DFT results

[r2SCAN+rVV10] amorphous HfO2 with 6.7 OH per nm², reaction [C4H9S]* + HfCp(NMe2)3 → NMe2* + [C4H9S]Hf(C5H5)(NMe2)2 (HfCp(NMe2)3 = (cyclopentadienyl)tris(dimethylamido)hafnium) at a full inhibitor layer of butanethiol (bound by BuSH + OH* → C4H9S* + H2O; 3.3 per nm²), less one molecule per cell,, 1.19 nm² cell (remark: not checked against measurements; one patch of a glass that a learned potential made; the separated products may be too high): reaction energy (from the separated reactants to the separated products) = 1.37 eV
[PBE0-D3(BJ)/SMD//B3LYP-D4 with 12 explicit outer waters] aqueous half-reaction [MoF3(OH)(H2O)2] + e⁻ ⇌ [MoF3(OH)(H2O)2]⁻ (remark: the method's mean absolute error on like measurements is 0.19 V): standard reduction potential vs SHE = -0.05 V
[transition-state theory on RPBE//r2SCAN+rVV10] hydroxylated α-cristobalite SiO2(101) surface with a single-silanol density of 4.9 OH/nm², etch step (*NH)(*O)2SiF + HF(g) → (*O)2SiF2···*NH2 (HF adding across the Si-N back bond; NH in place of one of the site's O neighbours), in-plane supercell area: 1.63 nm2 (remark: r2SCAN+rVV10 missed its lab check on barriers): log10 of the rate of crossing the barrier in s⁻¹ (from the gas at 1 Torr, per free site, 25 °C) = -11.2, log10 of the rate of crossing the barrier in s⁻¹ (from the gas at 1 Torr, per free site, 250 °C) = -5.4, log10 of the rate of crossing the barrier in s⁻¹ (from the gas at 1 Torr, per free site, 600 °C) = -2.3, log10 of the rate constant of crossing the barrier in s⁻¹ (from the adsorbed state, 25 °C) = -4.7, log10 of the rate constant of crossing the barrier in s⁻¹ (from the adsorbed state, 250 °C) = 2.6
[r2SCAN with half a core hole] amorphous In-Ga-Zn oxide (In:Ga:Zn = 3:1:1), O atom (neighbours Ga at 1.85 Å (which has 4 O), In at 2.09 Å (6 O), In at 2.10 Å (6 O)), defect-free, quenched sample 1, 1 eV broadening, energy scale calibrated to ZnO's measured peak (remark: such values missed their lab check; a learned potential made the glass): onset of the O K-edge absorption (where the cross-section reaches 0.25 Mb) = 531.86 eV, centroid of the O K-edge absorption (over 528 to 548 eV) = 538.88 eV, peak energy of the O K-edge absorption (1st of 2 peaks) = 534.4 eV, peak energy of the O K-edge absorption (2nd of 2 peaks) = 539.3 eV
[DD-RSH-CAM] anatase (titania), As incorporated on the O sublattice (remark: an unsure finite-size correction; this method missed its lab check): transition level above valence band (+7/+5) = 2.88 eV, transition level below conduction band (+7/+5) = 1.78 eV
[PW6B95-D3(BJ)//ωB97X-D3(BJ)] pre-reactive complex of the abstraction AlH(CH3)2 + NH2 → Al(CH3)2 + NH3 in the gas phase, spin-1/2 state (remark: not checked against measurements): enthalpy at 298 K relative to the separated reactants = -138.3 kJ/mol
[r2SCAN+rVV10//rev-vdW-DF2] the reaction Ru(CO)4(g) + 2 [Al(CH3)2Cl]2(g) → RuAl2(s) + 2 Al(CH3)Cl2(g) + 4 CO(g) + 6 CH3(g) (remark: this method missed its lab check, putting depositions too far uphill): electronic reaction energy = 12.73 eV, reaction free energy with each gas at 1 bar (200 °C) = 5.80 eV, reaction free energy with each gas at 1 bar (300 °C) = 4.53 eV, reaction free energy with each gas at 1 bar (400 °C) = 3.28 eV
[ωB97X-D3(BJ)] the transition state of the gas-phase protolysis SiHCl3 + H2O2 → SiCl3OOH + H2, singlet path: magnitude of the imaginary frequency = 1365 cm-1, Si-H distance (additional bond between the two reactants) = 1.92 Å, Si-H Mayer bond order (additional bond between the two reactants) = 0.15, total Hirshfeld charge on the first reactant's atoms = -0.08 e
[r2SCAN ΔSCF on r2SCAN+rVV10 geometries] (110) surface of molybdenum with a 2×1 superstructure of oxygen in threefold hollows at half-monolayer coverage, surface O atom (bonded to 3 Mo, and to Ga of the adsorbate; 0.2 Å above the adsorbate-free surface's top heavy atom; one of 2 alike) beside reacted GaEt3 (split into C4H10Ga (on O) and C2H5 (on Mo)), surface coverage 0.89 nm⁻² (remark: its lab check passed, but had no case like this; other products may be lower): core-level O 1s binding energy (from the Fermi level, calibrated to one measured line) = 530.62 eV
[ωB97X-D3(BJ)] gaseous SeBr3, name: selenium tribromide: Hirshfeld charge on the Se atom = 0.27 e, least positive Hirshfeld charge on one Br atom = -0.14 e, most positive Hirshfeld charge on one Br atom = 0.00 e, Hirshfeld spin population on the Se atom = 0.39, lowest Hirshfeld spin population on one Br atom = 0.04, highest Hirshfeld spin population on one Br atom = 0.29
[r2SCAN] monoclinic P21/c HfO2 doped with 6.25% Si on the cation sites, in-plane lattice fixed to the polar phase's (001) plane at +3% biaxial strain, most stable orientation of this phase, one Hf30Si2O64 special quasirandom structure (remark: not checked against measurements): shortest edge of the pseudocubic cell = 5.073 Å, middle edge of the pseudocubic cell = 5.147 Å, longest edge of the pseudocubic cell = 5.457 Å
[HSE06] chlorine substituting for oxygen in amorphous indium gallium zinc oxide (In:Ga:Zn = 3:2:1) (remark: a learned potential made the glass; not checked against measurements): standard deviation over sites of the reaction energy of filling the O vacancy (from ½Cl2, charge 0 when empty and +1 when filled, Fermi level at the conduction band minimum) = 0.69 eV, standard deviation over sites of the reaction energy of filling the O vacancy (from ½Cl2, charge +2 when empty and +1 when filled, Fermi level at the conduction band minimum) = 0.60 eV
[harmonic transition-state theory on RPBE//rev-vdW-DF2] TiI* -> Ti* + I* on Ti5Si3(0001) terminated by both Si and Ti (remark: its magnetic state may differ from rev-vdW-DF2's; the program warned about an electronic state; the saddle has no imaginary mode on a rigid slab): log10 of the backward rate constant in s⁻¹ (300 °C, per site at unit coverages) = 9.3
[r2SCAN] wurtzite-type ZnO with calcium substituted on 25% of the cation sites, (0001)-oriented film at -1% biaxial strain, single Zn36Ca12O48 special quasirandom structure, monodomain (remark: not checked against measurements): piezoelectric constant e33 = 1.57 C/m², piezoelectric constant e31 = -0.66 C/m², piezoelectric constant e15 = -0.48 C/m², piezoelectric constant e31,f of a clamped film = -1.74 C/m²
[ωB97M-V/SMD//B3LYP-D4] aqueous reaction [BF4]⁻ + H2O → HF + [BF3(OH)]⁻, un-ionized molecules at 1 M in pure water, without explicit solvation (remark: ωB97M-V favors borates' fluorination far too much, to judge by measurements; the continuum hydrates HF too weakly): Gibbs energy of reaction at 25 °C = 49.3 kJ/mol, electronic energy of reaction = 57.1 kJ/mol
[ωB97M-V/C-PCM//B3LYP-D4] cleavage of the Si-Cl bond in SiH3-Cl by aqueous F⁻, 1 M etchant, 3 more waters treated explicitly, associative channel (remark: this method missed its lab check; no saddle was found, so a constrained structure stands in for it; in ωB97M-V/SMD it lies below a neighboring minimum, so is no barrier from that side): Gibbs energy of the first transition state relative to the separated reactants (Si-F forms, 25 °C) = 31.6 kJ/mol